First-principles data

| Compound | Symmetry | Case | Method | Remark | Result |
|---|---|---|---|---|---|
| 2H-WS2 | P63/mmc | interstitial Mo | DD-RSH-CAM | - | distance from the Mo atom to its nearest neighbour, S (charge +3) 2.45 Å; distance from the Mo atom to its nearest neighbour, S (charge +2) 2.47 Å; distance from the Mo atom to its nearest neighbour, S (charge 0) 2.27 Å; distance from the Mo atom to its nearest neighbour, S (charge -1) 2.22 Å |
| Au at the Σ17 (410)[001] symmetric tilt grain boundary in fcc Cu | - | one solute atom per 0.79 nm² | RPBE | only its sign in r2SCAN was checked against measurements | Rice-Wang change in the work of separation per solute atom (negative if embrittling) (solute left where the cleavage finds it) 0.09 eV |
| (2×1)-reconstructed Si(100) surface with each dimer atom capped by a single H | - | band of the B-H stretch of BH bonded to B and Si (one mode per cell) at the reacting site after the step Si-H* + B2H6 → Si-B2H5* + H2, 1.2 nm² cell | PBEsol | the product may have lower forms | harmonic wavenumber 2555 cm-1 |
| Al(CH3)3Cl* on Ni(111) | - | - | optB88-vdW//rev-vdW-DF2 | the same calculation in rev-vdW-DF2 missed its lab check; a bond is so stretched that an adsorbate may be little more than its pieces | formation energy (against Al(s), CH4(g), HCl(g) and H2(g)) -0.89 eV |
| (11-20) slab in vacuum with 10 cation layers cleaved from bulk wurtzite AlN (space group P6_3mc) | - | with 4 H2O taken up on each face per 27 Å² cell | one-shot HSE06 on r²SCAN+rVV10 orbitals and geometries | not checked against measurements; some molecules are loosely bound and turn easily; sensitive to the arrangement of H; the k-mesh can miss a band edge | ionisation energy (mean of both faces) 6.61 eV; electron affinity (mean of both faces) 0.90 eV |
| BN | F-43m | C on B's site next to Mg on B's site, charge -1, spin 1/2, about C1 symmetry, nucleus: Mg with 4 N at 1.82 to 1.84 Å, part of the defect, 2.61 Å from the atom with the most spin | r²SCAN on HSE06 geometries | this charge is never the stable one | quadrupole coupling eQVzz/h of ²⁵Mg -4.60 MHz; net spin on the atom (in its Voronoi cell) 0.005 electrons |
| Si–O bond scission of Si(CH3)2–O by aqueous H3PO4 in cyclic Si(CH3)2O(SiH2O) (cluster model for a low-dielectric-constant organosilicate) | - | 3 further explicit waters, etchant at 1 mol/L, associative path | LC-ωPBE-D3(BJ)/SMD//B3LYP-D4 | this method missed its lab check | Gibbs energy of the reactant complex relative to the separated reactants (25 °C) 27.5 kJ/mol; Gibbs energy of the first transition state relative to the separated reactants (Si-O forms, 25 °C) 32.3 kJ/mol; Gibbs energy of the first intermediate relative to the separated reactants (adduct, 25 °C) 27.6 kJ/mol; Gibbs energy of the second intermediate relative to the separated reactants (adduct, 25 °C) 46.1 kJ/mol; Gibbs energy of the third transition state relative to the separated reactants (Si-O breaks, 25 °C) 51.8 kJ/mol; Gibbs energy of the product complex relative to the separated reactants (25 °C) -86.4 kJ/mol |
| N2H4* → NH2NH* + H* on Ru(0001) precovered with 5.9 Cl/nm² | - | 1.02 nm² cell | RPBE//rev-vdW-DF2 | not checked against measurements | reaction energy (each species adsorbed separately) 0.14 eV |
| parallel bilayer of CdI2-type ZnCl2 on GaS in AbbA CaB stacking | - | sites lettered from the bottom, anions in capitals, strained to a common lattice | r²SCAN+rVV10 | not checked against measurements; rough, as the fitted sliding curve is poor | interlayer shear mode of rigid layers 16.3 cm-1 |
| interfacial N in the Ir(111)/Si3N4(0001) coincidence interface (beta polymorph of Si3N4) | - | one solute atom per 1.60 nm², matched at 25:3 surface cells, rotated by 30°, Si3N4 strained by 3.2% and 3.2% | r2SCAN | this method missed its lab check; an idealized interface, with no sites tried inside the Si3N4; may include a gain of the host's own; the fracture surfaces are metastable; includes a transfer of charge that parted faces wouldn't have | Rice-Wang change in the work of separation per solute atom (negative if embrittling) (solute on the Si3N4 fracture surface) 0.90 eV; change in the work of separation per area (solute on the Si3N4 fracture surface) 0.09 J/m² |
| perovskite BaZrO3 with 2 Y for Ba and 1 Ba vacancy in 8 formula units | - | lowest arrangement found, stress-free, space group Pmm2, pseudocubic axes a ≤ b ≤ c | LDA | not checked against measurements; includes local shifts around the defects | mean polar displacement of Zr along a 0.088 Å; mean polar displacement of Zr along b 0.000 Å; mean polar displacement of Zr along c 0.000 Å; ionic polarization from formal charges 20.3 μC/cm² |
| lithium and silicon co-doped zinc blende GaN, 2.08 at.% Li and 4.17 at.% Si on the cation sublattice | - | stress-free, one quasi-random Ga45Si2LiN48 cell | LDA | not checked against measurements | energy relative to the wurtzite phase 19.0 meV per formula unit |
| aminated monoclinic HfO2(001) slab with 3.8 NH2 and 3.8 OH per nm², both in bridge sites | - | O atom (in C7H5CoO2; bonded to C, and to 2 Hf of the surface) of reacted CoCp(CO)2 (turned into C7H7CoNO2 (with NH2 from the slab, on Hf)), coverage 0.95 per nm² | r²SCAN ΔSCF on r²SCAN+rVV10 geometries | its lab check passed, but had no case like this; the surface is metastable, as it has a lower form; other products may be lower | initial-state part of the O 1s shift (relative to the substrate's own line) 1.07 eV |
| m-WO3(001), clean before modification, with 0.9 O nm⁻² converted to 2 F each | - | reaction O(surface) + 2 HF(g) → 2 F(surface) + H2O(g), 1.08 nm² cell | r²SCAN+rVV10 | not checked against measurements | mean reaction energy (from zero up to this coverage) -0.96 eV |
| the reaction SiBr2* → SiBr* + Br* on Si-terminated HfSi(210) (axes b < c < a) | - | - | RPBE//rev-vdW-DF2 | - | activation barrier from the adsorbed reactant 0.11 eV; energy of the transition state relative to the gas-phase reactant -1.75 eV |
| HfSe2-supported SnSSe layer (S-Sn-Se upward) in AbC AcB registry | - | sites lettered from the bottom, anions in capitals, strained to a common lattice | HSE06 on r²SCAN+rVV10 geometries | not checked against measurements | valence band maximum relative to the vacuum above (at Γ) -5.778 eV; share of the valence band maximum on layer 1 from the bottom 100 %; share of the valence band maximum on layer 2 from the bottom 0.00 %; conduction band minimum relative to the vacuum above (at M) -4.895 eV; share of the conduction band minimum on layer 1 from the bottom 2 %; share of the conduction band minimum on layer 2 from the bottom 98 % |
| an O vacancy near the interface of amorphous ZrO2 on amorphous SiO2 | - | 3.0 Å into the amorphous ZrO2 from interface 2, at a site bonded to 4 Zr | r2SCAN | one site in one model; shallow levels aren't counted; a lower structure may be missing | stable charge with the Fermi level at the VBM of amorphous ZrO2 2 e; stable charge with the Fermi level at the CBM of amorphous ZrO2 0.00 e |
| silicon dangling bond back-bonded to three silicon atoms near the interface of HfSiO4 with Si(001) | - | 0.5 Å into the Si from interface 2, the lower (001) face of Si against HfSiO4, total charge 0, reaction: Si• + H2O → Si-OH + H | RPBE | one path at one site in one model; the released atom ends up bonded, not free; an end point may not be fully relaxed; more than one step, with one saddle converged; the path dips below its start; not checked against measurements | forward barrier 0.90 eV |
| hydroxylated β-Ga2O3(010), with 5.8 terminal OH and 5.8 bridging OH per nm² | - | Zr atom (in Cl3Zr; bonded to 3 Cl, and to 3 O of the surface) of the adsorbed product of the step O-H* + ZrCl4 → O-ZrCl3* + HCl, coverage 0.73 per nm² | HSE06 ΔSCF on r²SCAN+rVV10 geometries | its lab check passed, but had no case like this; its calibration, in a metal, may not carry over; the product may have lower forms; less sure for a transition metal in a compound | core-level Zr 3d5/2 binding energy (from the vacuum level of the adsorbate-free surface, calibrated to one measured line) 187.54 eV |
| a Si dangling bond (backed by three C) with added OH near the interface of nitrided SiO2 on the polar faces of 4H-SiC | - | 0.7 Å into the 4H-SiC from interface 1, the Si face, (0001), of 4H-SiC against nitrided SiO2 | HISS | one site in one model; shallow levels aren't counted; a lower structure may be missing; its depth differs with its charge | stable charge across the gap of 4H-SiC 0.00 e |
| AlGa3P4 | P-43m | Mo_Al defect, an ordered alloy | r2SCAN | the spin is unsure | unpaired electrons (charge +1) 2; unpaired electrons (charge 0) 1; unpaired electrons (charge -1) 0.0; local moment on the Mo atom (charge +1, in its PAW sphere) 1.57 μB; local moment on the Mo atom (charge 0, in its PAW sphere) 0.80 μB |
| short-circuited metal-insulator-metal stack (metal: Pt(111), insulator: wurtzite Al0.67Sc0.33N(0001)) | - | 8 cation planes thick, ordered alloy with zigzag chains of the rarer cation, fcc Pt strained to fit the film, abrupt single-domain model, with W in place of the metal of the electrode's first plane at its top interface, polarized away from the top interface | r²SCAN+rVV10 | the same calculation in HSE06 missed its lab check | electron barrier (interface that the polarization points away from) 0.69 eV; electron barrier (interface that the polarization points toward) 2.28 eV; hole barrier (interface that the polarization points away from) 2.73 eV; hole barrier (interface that the polarization points toward) 1.14 eV |
| amorphous SiO2 with 4.1 OH/nm² | - | reaction O-H* + O-TiBr3* → (O)2TiBr2* + HBr (later ligand exchange; following O-H* + TiBr4 → O-TiBr3* + HBr; the grafted Ti is bonded to one O and one OH of the surface), 1.45 nm² cell | transition-state theory on ωB97M-V//r²SCAN+rVV10 | r2SCAN+rVV10 missed its lab check on barriers; one patch of a glass that a learned potential made | log10 of the rate constant of crossing the barrier in s⁻¹ (100 °C) 3.2; log10 of the rate constant of crossing the barrier in s⁻¹ (200 °C) 5.1; log10 of the rate constant of crossing the barrier in s⁻¹ (300 °C) 6.3; log10 of the rate constant of crossing the barrier in s⁻¹ (400 °C) 7.1 |
| amorphous mixed oxide of indium, gallium and zinc in the atomic proportions 4:1:1 | - | In atom (bonded to 4 O and 1 H; to 6 O without the defect; 2.18 Å from the defect) at an O vacancy with one H 4.0 Å away (charge -1; as H on metal; the missing O was bonded to 4 In; the metals nearest to the vacant site are In at 1.7 Å, In at 1.9 Å, In at 2.0 Å, Zn at 3.7 Å and Ga at 3.8 Å) | r2SCAN | not checked against measurements; a learned potential made the glass; metals trap two of the electrons, and in HSE06 such forms are almost never as stable as charge +1; without the cell's charged background, about 0.2 eV higher per unit of positive charge; with the core hole its sign may differ | initial-state In 1s binding-energy shift (relative to its element's mean in the defect-free film) 0.00 eV; initial-state In 1s binding-energy shift (relative to the same atom without the defect) 0.23 eV |